Calculated properties

Si2CGe (Pmm2), B substituting for Si (next to 2 Ge and 2 Si), 1 in 16
functional: DFT (r2SCAN)
lattice constant a: 3.383 Å
lattice constant b: 3.517 Å
lattice constant c: 5.052 Å
mean distance from the doped site to its 4 nearest neighbours: 2.038 Å
change in volume per atom: -3.192 %

Ga2NP (R3m)
functional: DFT-PBE
lattice constant a: 3.561 Å
lattice constant c: 17.66 Å
density: 4.737 g/cm³
mean distance to the nearest neighbour: 2.089 Å
shortest distance between two atoms: 1.974 Å

xenotime YPO4 (I41/amd)
functional: DFT (r2SCAN)
lattice constant a: 6.904 Å
lattice constant c: 6.026 Å
experiment: a = 6.885, c = 5.982 Å

KO3Br (R3m)
functional: DFT-PBE
lattice constant a: 6.049 Å
lattice constant c: 8.788 Å
density: 2.988 g/cm³
mean distance to the nearest neighbour: 1.930 Å
shortest distance between two atoms: 1.691 Å
experiment: a = 6.011, c = 8.152 Å, density 3270 kg/m³ (291 K)

Sb2STe2 (P3m1), sulfur-site phosphorus (site 2 of 3), 1 in every 9 substituted
functional: PBE+D3(BJ)
lattice constant a: 4.130 Å
lattice constant c: 28.69 Å
mean distance from the doped site to its 3 nearest neighbours: 2.685 Å
change in volume per atom: -1.018 %

TaSSe (P3m1)
functional: PBE+D3(BJ)
lattice constant a: 3.363 Å
lattice constant c: 24.70 Å

Mo3WS4Se4 (R3m), selenium-site bromine (next to 3 Mo), 1 in every 8 substituted
functional: r2SCAN+D3(BJ)
lattice constant a: 6.478 Å
lattice constant c: 18.96 Å
mean distance from the doped site to its 3 nearest neighbours: 2.654 Å
change in volume per atom: 0.374 %

ordered Mg0.4Zn0.6O (R-3m)
functional: DFT-PBE
lattice constant a: 3.043 Å
lattice constant c: 37.26 Å

RuNiGe2 (ruthenium nickel germanide) (Pmn21)
functional: DFT-PBE
lattice constant a: 3.189 Å
lattice constant b: 5.649 Å
lattice constant c: 6.416 Å
density: 8.764 g/cm³
mean distance to the nearest neighbour: 2.424 Å
shortest distance between two atoms: 2.412 Å

HfNbS4 (P-3m1), Ta substituting for Hf, 1 in 4
functional: r2SCAN+D3(BJ)
lattice constant a: 3.464 Å
lattice constant c: 11.72 Å
mean distance from the doped site to its 6 nearest neighbours: 2.460 Å
change in volume per atom: -2.043 %

ZrN (zirconium nitride) (P63/mmc)
functional: DFT (LDA)
lattice constant a: 3.148 Å
lattice constant c: 5.413 Å

In2GaSb3 (indium gallium antimonide) (Pm), antimony-site tin (site 2 of 6), 1 in every 12 substituted
functional: DFT (r2SCAN)
lattice constant a: 7.845 Å
lattice constant b: 4.520 Å
lattice constant c: 11.17 Å
mean distance from the doped site to its 4 nearest neighbours: 2.747 Å
change in volume per atom: -0.265 %

Al3AsSb2 (Imm2)
functional: DFT (LDA)
lattice constant a: 4.223 Å
lattice constant b: 12.66 Å
lattice constant c: 5.956 Å
density: 4.166 g/cm³
mean distance to the nearest neighbour: 2.520 Å
shortest distance between two atoms: 2.452 Å

CaPd2Si2 (calcium palladium silicide) (I4/mmm), silicon-site arsenic, 1 in every 10 substituted
functional: DFT (r2SCAN)
lattice constant a: 4.211 Å
lattice constant c: 9.898 Å
mean distance from the doped site to its 5 nearest neighbours: 2.563 Å
change in volume per atom: 0.859 %

Co-Ni compound Co2Ni (P-3m1)
functional: DFT-PBEsol
lattice constant a: 2.444 Å
lattice constant c: 6.005 Å
density: 9.438 g/cm³
mean distance to the nearest neighbour: 2.426 Å
shortest distance between two atoms: 2.416 Å

Li2ScSbS4 (C2/m)
functional: DFT-PBEsol
lattice constant a: 12.26 Å
lattice constant b: 3.740 Å
lattice constant c: 6.586 Å
density: 3.453 g/cm³
mean distance to the nearest neighbour: 2.612 Å
mean distance from Sb to its 6 nearest neighbours: 2.695 Å